DFT results

- In₃Sn (Cm): BLYP (remark: without LO-TO splitting) maximum zone-center phonon frequency (no LO-TO splitting) 122 cm-1
- NbMoN2 (P-6m2), +6.75% shear strain between [0001] and [1-100]: PBE calculated band-gap energy 0.00 eV
- Al₂InO₆Sc (R3): PBE (remark: doubtful: it includes the strain energy of another functional's geometry) formation energy per atom -2.83 eV/atom
- B4 magnesium oxide, under biaxial strain of +2% in the (101̄0) plane: rigid-ion Morse (force field) ΔE vs. the undeformed cell 3.221 meV atom⁻¹, average in-plane stress (tensile positive) 2.192 GPa
- InGa2Al2Sb5 (Imm2), at 4 GPa: PBEsol V/N 28.1 Å³/atom
- Al₄InP₅ (R3m): SevenNet-l3i5 (machine-learned potential) V/N 21.8 Å³/atom
- C₈GeSi₇ (R3m): PBE V/N 10.7 Å³/atom
- Cd5ZnTe6 (C2/m): r2SCAN unit-cell parameter a 22.32 Å, lattice constant b 4.278 Å, unit cell dimension c 7.629 Å, ρ 6.751 g cm⁻³, mean distance to the closest neighbouring atom 2.831 Å, β (conventional cell) 109.8 degrees